Calculated properties

| formula | space group | theory | result |
|---|---|---|---|
| RuBi₂O₆ | P4₂/mnm, tetragonal | r²SCAN | NN Ru–O separation 1.95 angstrom; NN Bi–O separation 2.24 angstrom |
| fluorite-type In₂Pt | - | r²SCAN | NN Pt–In separation 2.77 angstrom |
| Ba5Ta2O9Cl2 | P63/mmc | r²SCAN | NN Ta–O separation 1.89 angstrom; NN Ba–O separation 2.54 angstrom; NN Ba–Cl separation 3.13 angstrom |
| SnBa₂S₃F₂ | Pnma, orthorhombic | r²SCAN | NN Sn–S separation 2.35 angstrom; NN Ba–F separation 2.67 angstrom |
| HfNF | P2₁/c, monoclinic | r²SCAN | NN Hf–N separation 2.09 angstrom; NN Hf–F separation 2.17 angstrom |
| SrCo2F6 | P-31m | r2SCAN+U | NN Co–F separation 2.05 angstrom; NN Sr–F separation 2.43 angstrom |
| La₂LiSbO₆ | P2₁/c, monoclinic | r²SCAN | NN Sb–O separation 1.98 angstrom; NN Li–O separation 2.14 angstrom; NN La–O separation 2.41 angstrom |
| ZnMgO₂ | Pna2₁, orthorhombic | r²SCAN | NN Mg–O separation 1.96 angstrom; NN Zn–O separation 1.97 angstrom |
| TiMoC2 | R3m | r²SCAN | NN Ti–C separation 2.11 angstrom; NN Mo–C separation 2.15 angstrom |
| Cr₃AgO₈ | C2/m, monoclinic | r2SCAN+U | NN Cr–O separation 1.60 angstrom; NN Ag–O separation 2.24 angstrom |
| Sr2RuO5 | Pnma | r²SCAN | NN Ru–O separation 1.84 angstrom; NN Sr–O separation 2.45 angstrom |
| SmCsO₂ | P6₃/mmc, hexagonal | r²SCAN | NN Sm–O separation 2.39 angstrom; NN Cs–O separation 3.09 angstrom |
| MoO2F | Cm | r2SCAN+U | NN Mo–O separation 1.79 angstrom; NN Mo–F separation 2.07 angstrom |
| Ga₂Rh₃Mn | P3̄m1, trigonal | r²SCAN | NN Rh–Ga separation 2.56 angstrom; NN Mn–Rh separation 2.61 angstrom |
| Zr2CN | P4/mmm | r²SCAN | NN Zr–C separation 2.32 angstrom; NN Zr–N separation 2.32 angstrom |
| FeLiAs₂O₇ | C2, monoclinic | r2SCAN+U | NN As–O separation 1.66 angstrom; NN Fe–O separation 1.95 angstrom; NN Li–O separation 2.05 angstrom |
| DyLiS₂ | R3̄m, rhombohedral | r²SCAN | NN Dy–S separation 2.73 angstrom; NN Li–S separation 2.73 angstrom |
| ScBiBa₂O₆ | Fm3̄m, cubic | r²SCAN | NN Bi–O separation 2.09 angstrom; NN Sc–O separation 2.10 angstrom; NN Ba–O separation 2.96 angstrom |
| Ag2ZnI4 | Pmn21 | r2SCAN+rVV10 | NN Zn–I separation 2.61 angstrom; NN Ag–I separation 2.81 angstrom |
| GaNbO4 | Pnc2 | r²SCAN | NN Nb–O separation 1.88 angstrom; NN Ga–O separation 1.93 angstrom |
| IrAgS₂ | P2₁/m, monoclinic | r²SCAN | NN Ir–S separation 2.36 angstrom; NN Ag–S separation 2.38 angstrom |
| NdRbTe₄ | P4/nbm, tetragonal | r2SCAN+rVV10 | shortest Te–Te distance 2.80 angstrom; NN Nd–Te separation 3.27 angstrom; NN Rb–Te separation 3.75 angstrom |
| wurtzite lithium iodide | - | r2SCAN+rVV10 | NN Li–I separation 2.75 angstrom |
| Al₃Ru₂ | I4/mmm, tetragonal | r²SCAN | NN Ru–Al separation 2.51 angstrom |